Simulation summary

ordered Sn$_{0.5}$Ge$_{0.5}$S (Pm, monoclinic)
functional: LDA
volume: 21.4 Å³ per atom

Mo3Cu (P2/m)
functional: EAM (force field)
volume: 15.2 Å³ per atom

Ti$_3$MoIr$_2$ (Cmmm, orthorhombic), ε$_{biax}$ = +1% in the (001) plane
functional: GGA-PBEsol
volume: 14.8 Å³ per atom

ZrW2SSe5 (Cm)
functional: GFN1-xTB (tight binding)
volume: 20.4 Å³ per atom